DFT results

With r2SCAN meta-GGA, we obtain for neutral H in an interstitial position in cubic V6IrAl [Pm-3, no. 200] (32-atom cell, from the pure elements) a defect formation enthalpy ΔHf of -0.1 eV.

With HSE06 hybrid DFT, we obtain for neutral antisite Pd on the Cu sublattice (next to 1 As, 5 Cu and 8 Pd) in tetragonal Pd4Cu3As [I4/mmm, no. 139] (32-atom cell, from the pure elements) (remark: doubtful: it includes the strain energy of another functional's geometry) a defect formation enthalpy ΔHf of 0.1 eV.

Calculations on neutral antisite Pd on the Ga sublattice (5-fold site) in tetragonal Y2Pd4Ga3Ge [P-4m2, no. 115] (30-atom cell, from the pure elements) with HSE06 hybrid DFT (remark: doubtful: it includes the strain energy of another functional's geometry) yield a defect formation enthalpy ΔHf of 1.0 eV.

Calculations on neutral antisite Zr on the Rh sublattice in tetragonal ZrRhPdAl [I-4m2, no. 119] (32-atom cell, from the pure elements) with DFT (PBEsol) yield a defect formation enthalpy ΔHf of 2.3 eV.

With r2SCAN meta-GGA, we obtain for a neutral vacancy on the Sb sublattice (4-fold site) in trigonal Ca3Ni2Zn2Sb4 [P-3m1, no. 164] (33-atom cell, from the pure elements) a defect formation enthalpy ΔHf of 1.7 eV.

With DFT-LDA, we obtain for neutral O in an interstitial position in rhombohedral KCrS2 [R3m, no. 160] (28-atom cell, from the pure elements) (remark: doubtful: it includes the strain energy of another functional's geometry) a defect formation enthalpy ΔHf of -1.8 eV.

Calculations on a neutral Sc-on-Ag antisite in La2ScAg [P4mm] (32-atom cell, from the pure elements) with DFT-LDA (remark: doubtful: it includes the strain energy of another functional's geometry) yield a defect formation enthalpy ΔHf of 0.9 eV.

Calculations on a neutral Sn interstitial in Mg4In4Sn [I4/mmm] (27-atom cell, from the pure elements) with DFT (PBEsol) yield a defect formation enthalpy ΔHf of 2.1 eV.

With DFT (PBEsol), we obtain for a neutral C interstitial in La2Rh3PtP4 [C222] (30-atom cell, from the pure elements) a defect formation enthalpy ΔHf of 2.5 eV.

With HSE06 hybrid DFT, we obtain for a neutral vacancy on the N sublattice (site 4 of 6) in trigonal Cr3HfTi2N6 [P3m1, no. 156] (48-atom cell, from the pure elements) (remark: doubtful: it includes the strain energy of another functional's geometry) a defect formation enthalpy ΔHf of 2.6 eV.

With r2SCAN meta-GGA, we obtain for neutral antisite In on the Au sublattice in monoclinic Au4In [C2/m, no. 12] (30-atom cell, Au-rich) a defect formation enthalpy ΔHf of 0.4 eV.

With r2SCAN meta-GGA, we obtain for a neutral vacancy on the Te sublattice in a sheet of ordered MoSe1.5Te0.5 (36-atom cell, from the pure elements) a defect formation enthalpy ΔHf of 2.1 eV.

With DFT (PBEsol), we obtain for neutral antisite Co on the S sublattice in pyrite CoS2 (24-atom cell, Co-rich) a defect formation enthalpy ΔHf of 1.1 eV.

Calculations on a neutral vacancy on the Au sublattice in tetragonal Sr2PtAuN [P4/mmm, no. 123] (30-atom cell, from the pure elements) with DFT (PBEsol) yield a defect formation enthalpy ΔHf of 1.1 eV.

Calculations on a neutral Te vacancy (site 1 of 2) in Hf3SSe3Te2 [P3m1] (36-atom cell, from the pure elements) with MS-PBEl (remark: doubtful: it includes the strain energy of another functional's geometry) yield a defect formation enthalpy ΔHf of 2.9 eV.

With DFT (PBEsol), we obtain for a neutral vacancy on the Se sublattice (4-fold site) in orthorhombic Ca2SnSe4 [Cmmm, no. 65] (28-atom cell, from the pure elements) a defect formation enthalpy ΔHf of 1.3 eV.

Calculations on neutral antisite Ge on the Co sublattice in orthorhombic Hf3Co4Ge2Si2 [Immm, no. 71] (33-atom cell, from the pure elements) with PET-OMat-S (machine-learned potential) yield a defect formation enthalpy ΔHf of 1.6 eV.

Calculations on neutral antisite In on the Ca sublattice (14-fold site) in orthorhombic Ca5InGa2 [Fmmm, no. 69] (32-atom cell, from the pure elements) with r2SCAN+SOC (remark: doubtful: it includes the strain energy of another functional's geometry) yield a defect formation enthalpy ΔHf of -0.2 eV.

Calculations on a neutral Zn interstitial in monoclinic ordered Hg0.2Zn0.8S0.2Te0.8 [Cm, no. 8] (30-atom cell, from the pure elements) with PET-MAD-S 1.6 (machine-learned potential) yield a defect formation enthalpy ΔHf of 1.4 eV.

Calculations on neutral antisite Cu on the Al sublattice (next to 7 Al, 3 Cu and 2 Mo) in monoclinic TaMoCuAl8 [Cm, no. 8] (33-atom cell, from the pure elements) with PET-OMat-S (machine-learned potential) yield a defect formation enthalpy ΔHf of 0.3 eV.

Calculations on a neutral Si-on-Mg antisite (8-fold site) in Sr2Mg5Si3 [P4mm] (30-atom cell, from the pure elements) with r2SCAN meta-GGA yield a defect formation enthalpy ΔHf of 0.6 eV.

Calculations on neutral antisite Ge on the Si sublattice in orthorhombic Ge3Si2C3 [Fmm2, no. 42] (64-atom cell, from the pure elements) with optB86b-vdW (remark: doubtful: it includes the strain energy of another functional's geometry) yield a defect formation enthalpy ΔHf of 1.0 eV.

Calculations on a neutral vacancy on the Ge sublattice in monoclinic ordered Sn0.5Si1.5GeC [C2, no. 5] (32-atom cell, from the pure elements) with mBEEF (remark: doubtful: it includes the strain energy of another functional's geometry) yield a defect formation enthalpy ΔHf of 2.4 eV.

Calculations on a neutral Mn interstitial in hexagonal FrMnBr3 [P6_3/mmc, no. 194] (30-atom cell, from the pure elements) with r2SCAN+rVV10 (remark: not the ground state) yield a defect formation enthalpy ΔHf of 3.4 eV.

Calculations on a neutral vacancy on the Te sublattice (site 4 of 5) in rhombohedral Cd7S2Te5 [R3m, no. 160] (42-atom cell, from the pure elements) with HSE06 hybrid DFT (remark: doubtful: it includes the strain energy of another functional's geometry) yield a defect formation enthalpy ΔHf of 2.8 eV.

Calculations on a neutral vacancy on the Al sublattice (next to 8 Al and 2 Ru) in triclinic YRuAl11 [P-1, no. 2] (26-atom cell, from the pure elements) with DFT (PBEsol) yield a defect formation enthalpy ΔHf of 0.4 eV.

With SevenNet-l3i5+D3(BJ) (machine-learned potential), we obtain for a neutral vacancy on the F sublattice in rhombohedral IrAlF6 [R-3, no. 148] (32-atom cell, from the pure elements) a defect formation enthalpy ΔHf of 4.2 eV.

Calculations on neutral antisite Pd on the Si sublattice (next to 3 Hf and 6 Pd) in trigonal HfPdSi [P31m, no. 157] (27-atom cell, from the pure elements) with BEEF-vdW (remark: doubtful: it includes the strain energy of another functional's geometry) yield a defect formation enthalpy ΔHf of 1.1 eV.

With r2SCAN+SOC, we obtain for a neutral vacancy on the Ag sublattice (site 1 of 3) in tetragonal Ba2Ag4BiAs3 [P-4m2, no. 115] (30-atom cell, from the pure elements) (remark: doubtful: it includes the strain energy of another functional's geometry) a defect formation enthalpy ΔHf of 0.7 eV.

With r2SCAN+D3(BJ), we obtain for neutral antisite Se on the Te sublattice (site 1 of 2) in monoclinic Pt3SSe3Te2 [Cm, no. 8] (27-atom cell, from the pure elements) a defect formation enthalpy ΔHf of 0.0 eV.

Calculations on a neutral vacancy on the Co sublattice in hexagonal CoFe [P-6m2, no. 187] (36-atom cell, Co-rich) with DFT (PBEsol) (remark: doubtful: it relaxed to a cell whose proportions differ from the given one's by over 8%) yield a defect formation enthalpy ΔHf of 1.6 eV.

Calculations on neutral H in an interstitial position in cubic RuSn [Pm-3m, no. 221] (32-atom cell, Sn-rich) with DFT (PBEsol) (remark: doubtful) yield a defect formation enthalpy ΔHf of 1.0 eV.